Computed values

Compound	Space group	Case	Functional	Result
NaCl-type TmAs	-	(110) surface, terminated by a half layer of TmAs over TmAs	r²SCAN	perpendicular relaxation of the outermost thulium atoms away from the slab's central plane -0.26 Å; perpendicular relaxation of the outermost arsenic atoms away from the slab's central plane 0.01 Å
TlF	Pbcm, #57	(201) surface, terminated by Tl over F, Tl and F	r2SCAN+rVV10	perpendicular relaxation of the outermost thallium atoms away from the slab's central plane -0.10 Å
MnOF2	P21/c	(11-1) surface, ending in F over F and MnF	r²SCAN	perpendicular relaxation of the outermost fluorine atoms away from the slab's central plane -0.03 Å
ordered In₀.₂₅Ga₀.₇₅Sb	P4̄3m, #215	(100) surface, terminated by a half layer of Ga over 2 Sb	r2SCAN+rVV10	perpendicular relaxation of the outermost gallium atoms away from the slab's central plane -1.36 Å